Calculated properties

m-hafnium oxide, O vacancy paired with N at the O position, 4-fold Hf-coordinated O site (mean distance 2.20 Å) and 3-fold Hf-coordinated O site (mean distance 2.08 Å), total magnetic moment 1 μB for q = +2 and 0 μB for q = +1, metastable configuration for q = +2
functional: r2SCAN meta-GGA
remark: one charge is never the lowest (negative U); the host also self-traps holes; such energies were too low in their lab check
optical ionization energy (vertical) for hole detrapping from charge +2: 1.32 eV

low quartz (silica), Zr at the Si position paired with Ge at the Si position, total spin moment of 0 μB in the 0 charge state and 1 μB in the -1 charge state
functional: HISS
remark: the same atoms are lower as another defect; the pair isn't bound at some charges; such values missed their lab check
optical ionization energy (vertical) for electron detrapping from charge -1: 4.68 eV
vertical emission energy for radiative hole capture at charge state -1: 4.29 eV

alpha-alumina, W interstitial, total spin moment of 0 μB in the 0 charge state and 1 μB in the -1 charge state
functional: HSE06 hybrid DFT
remark: a lower electronic state was found; one charge is never the lowest (negative U); such energies were too low in their lab check
optical ionization energy (vertical) for electron detrapping from charge -1: 3.80 eV
vertical emission energy for radiative hole capture at charge state -1: 4.31 eV

monoclinic zirconia, As at the O position, O site type: 4 × Zr at mean 2.21 Å, spin polarization 0 μB at q = +5 and 1 μB at q = +4, metastable minimum used for q = +5
functional: r2SCAN meta-GGA
remark: it has rearranged away from the named sites; one charge is never the lowest (negative U); an unsure charge correction; the host also self-traps holes; such energies were too low in their lab check
optical ionization energy (vertical) for hole detrapping from charge +5: 3.43 eV

wurtzite ZnO (P63mc), Cu on Zn's site next to a vacancy of O, net spin 1 μB at charge 0 and 0 μB at charge -1
functional: DD-r2SCAN
remark: one charge is never the lowest (negative U); such values missed their lab check
optical ionization energy (vertical) for electron detrapping from charge -1: 2.00 eV
vertical emission energy for radiative hole capture at charge state -1: 1.35 eV

tetragonal zirconium silicate (I4₁/amd), O vacancy, total spin moment of 0 μB in the 0 charge state and 1 μB in the -1 charge state
functional: r2SCAN meta-GGA
remark: such energies were too low in their lab check
optical ionization energy (vertical) for electron detrapping from charge -1: 0.91 eV
vertical emission energy for radiative hole capture at charge state -1: 4.32 eV

MgO (Fm-3m), interstitial H, net spin 0 μB at charge +1 and 1 μB at charge 0
functional: r2SCAN meta-GGA
remark: one charge is never the lowest (negative U); such energies were too low in their lab check
optical ionization energy (vertical) for electron detrapping from charge 0: 4.70 eV
vertical emission energy for radiative hole capture at charge state 0: 0.99 eV

bixbyite indium oxide (Ia3̄), F interstitial paired with an In vacancy, 6-fold O-coordinated In site, mean distance 2.19 Å, total magnetic moment 2 μB for q = 0 and 1 μB for q = -1
functional: HISS
remark: the same atoms are lower as another defect; one charge is never the lowest (negative U); such values missed their lab check
optical ionization energy (vertical) for electron detrapping from charge -1: 2.75 eV

wurtzite gallium nitride (P6₃mc), N self-interstitial paired with Sc at the Ga position, total spin moment of 1 μB in the 0 charge state and 0 μB in the -1 charge state
functional: HSE06 hybrid DFT
remark: such energies were too low in their lab check
optical ionization energy (vertical) for electron detrapping from charge -1: 1.78 eV
vertical emission energy for radiative hole capture at charge state -1: 1.43 eV

monoclinic gallium oxide, O self-interstitial paired with the H interstitial, total spin moment of 0 μB in the +1 charge state and 1 μB in the 0 charge state
functional: DD-r2SCAN
remark: a lower electronic state was found; one charge is never the lowest (negative U); such values missed their lab check
optical ionization energy (vertical) for electron detrapping from charge 0: 5.36 eV

A-type lanthanum oxide, vanadium at the La position, total spin moment of 1 μB in the +3 charge state and 0 μB in the +2 charge state
functional: HSE06 hybrid DFT
remark: the host also self-traps holes; such energies were too low in their lab check
optical ionization energy (vertical) for hole detrapping from charge +3: 1.66 eV